Calculated properties

Ba6InI5 (C2/m) / r2SCAN+rVV10 / closest Ba–In contact distance 3.36 Å / closest Ba–I contact distance 3.52 Å
CaMg2Zn6 (Immm) / r²SCAN / nearest-neighbour Zn–Zn distance 2.54 Å / closest Mg–Zn contact distance 2.75 Å / closest Ca–Zn contact distance 3.00 Å
K2Yb2BiAs (P4mm) / r2SCAN+rVV10 / closest Yb–As contact distance 2.93 Å / closest Yb–Bi contact distance 3.16 Å / closest K–Bi contact distance 3.44 Å / closest K–As contact distance 3.51 Å
GaHfTa2N2 (P63/mmc) / r²SCAN / closest Ta–N contact distance 2.20 Å / closest Hf–N contact distance 2.21 Å / closest Ga–Ta contact distance 2.81 Å
Ta5W4Mn (P4/mmm) / r²SCAN / closest Ta–Mn contact distance 2.71 Å / closest Ta–W contact distance 2.78 Å
LiCeCuP2 (P3m1) / r²SCAN / closest Li–P contact distance 2.38 Å / closest Cu–P contact distance 2.43 Å / closest Ce–P contact distance 2.83 Å
FeHC5O4 (C2/m) / r²SCAN / closest H–C contact distance 1.08 Å / closest C–O contact distance 1.26 Å / nearest-neighbour C–C distance 1.39 Å / closest Fe–O contact distance 2.00 Å
HfNiCu4 (F-43m) / r²SCAN / nearest-neighbour Cu–Cu distance 2.37 Å / closest Ni–Cu contact distance 2.79 Å / closest Hf–Cu contact distance 2.80 Å
Tl4NpF10 (C2/m) / r²SCAN / closest Np–F contact distance 2.20 Å / closest Tl–F contact distance 2.40 Å
Y2Cu4InGe3 (P-4m2) / r²SCAN / closest Cu–Ge contact distance 2.34 Å / closest Cu–In contact distance 2.57 Å / closest Y–Ge contact distance 3.07 Å
phosphoryl nitride (PON) (Cc) / r²SCAN / closest P–N contact distance 1.53 Å / closest P–O contact distance 1.56 Å
Sr4AlGe3 (Pmm2) / r²SCAN / closest Al–Ge contact distance 2.61 Å / nearest-neighbour Ge–Ge distance 2.65 Å / closest Sr–Ge contact distance 3.31 Å / closest Sr–Al contact distance 3.36 Å